Computed values

formula; space group; case; expt.; theory; remark; result
W₃MoSe₈; P6̄m2; Te-on-Se substitution (TeSe) (site 4 of 4), 1 in 24; -; r2SCAN meta-GGA; -; "calculated widest gap near the Fermi level 0.908 eV; calculated gap between filled and empty levels 0.908 eV"
Zn₂Sn₂GeO₈(100) surface; C2/m; 15.6 Å film; -; AM05; -; ionization potential 7.07 eV
CoIn₆Bi₂(101̄0) surface; P6̄2m; 20.7 Å film; -; DFT (PBEsol); doubtful: the cells may differ in a second way, such as a distortion that only some of them made, so their differences needn't come from the stated change; surface energy 0.37 J/m²
YCuBC(100) surface; P4/nmm; 7.1 Å film; -; HISS; -; density of states within about 0.2 eV of the Fermi level 0.279 states/eV per atom
bcc chromium; -; -; -; DFT (PBEsol); -; density of states within about 0.4 eV of the Fermi level 0.784 states/eV per atom
K3AuSn4; Pmmn; neutral Sn vacancy (site 2 of 2), 32-atom cell; -; r²SCAN+rVV10; doubtful: the moment doesn't fit the electron count, so bands are partly filled on this k-mesh; "net spin moment of the cell 0.667 μB; largest spin moment on one atom 0.072 μB"
MgZnO₂; P6₃mc; neutral Cu interstitial (Cuᵢ), 32-atom cell, from the pure elements; -; r2SCAN meta-GGA; -; formation energy 4.32 eV
TiIr2Ga; I4/mmm; (100) surface, 6.1 Å film; -; WC; doubtful: it includes the strain energy of another functional's geometry; surface energy 2.72 J/m²
Zr₄Co; Ibam; -; -; DFT (PBEsol); -; bulk modulus 104 GPa
Cu₂CrS₄; P4̄2m; 2D sheet, 3 layers; -; HISS; -; electron affinity 4.82 eV
ScPdAuAg; I4̄m2; neutral H interstitial (Hᵢ), 32-atom cell; -; DFT (PBEsol); -; density of states within about 0.4 eV of the Fermi level 0.338 states/eV per atom
Sr₃CaS₄(110) surface; P4/mmm; 5.9 Å film; -; r²SCAN+D3(BJ)-ATM; -; surface energy 0.54 J/m²
FeCuO₃; R3̄; neutral native Fe interstitial (Feᵢ), 40-atom cell, from the pure elements; -; r²SCAN+rVV10; not the ground state; formation energy 0.17 eV
LiAg₃Cu₂P₂S₈; C2; -; -; HSE06 hybrid DFT; -; energy of mixing from Ag2CuPS4 and Li2CuPS4 in the Aem2 structure -3.529 meV/atom
Sr₃CaFe₄O₁₂; Amm2; K-on-Sr substitution (KSr) (site 3 of 3), 1 in 6; -; DFT (PBEsol); -; substitution energy 4.09 eV
In3Ga3P2As4; P1; Si substituting for As (site 3 of 4), 1 in 8; -; DFT (PBEsol); -; substitution energy 1.28 eV
La₄RhGa₃; Pmm2; Zr-on-La substitution (ZrLa) (next to 7 Ga), 1 in 16; -; DFT (PBEsol); -; density of states within about 0.4 eV of the Fermi level 0.945 states/eV per atom
D019 MoRh3; P63/mmc; -; a = 5.456, c = 4.35 Å (ε, MgCd3 type); DFT (PBEsol); -; "density 12.18 g/cm³; mean distance to the nearest neighbour 2.669 Å; lattice constant a 5.430 Å; lattice constant c 4.320 Å; mean distance from Rh to its 12 nearest neighbours 2.692 Å"
Pb₄Se₃Te; I4/mmm; neutral antisite Pb on the Se sublattice (PbSe) (site 2 of 2), 40-atom cell; -; vdW-DF-cx; -; calculated gap between filled and empty levels 0.000 eV
InSbS4; P2/m; -; -; rev-vdW-DF2; -; formation energy -0.36 eV per atom
TiNbGaC; P6̄m2; neutral antisite Ti on the Nb sublattice (TiNb), 32-atom cell, from the pure elements; -; SG4; doubtful: it includes the strain energy of another functional's geometry; formation energy -0.31 eV
MgZnSi₂Sb₂As₂; C2; -; -; HSE06 hybrid DFT; -; "density 4.379 g/cm³; mean distance to the nearest neighbour 2.480 Å; lattice constant a 8.414 Å; lattice constant b 11.42 Å; lattice constant c 5.923 Å; β of the conventional cell 134.1 °"
CaPt₃B; P6̄m2; neutral H interstitial (Hᵢ), 30-atom cell; -; DFT-LDA; -; density of states within about 0.4 eV of the Fermi level 0.248 states/eV per atom
BaCuAlSi2; I-4m2; -; -; vdW-DF3-opt1; -; density of states within about 0.2 eV of the Fermi level 0.245 states/eV per atom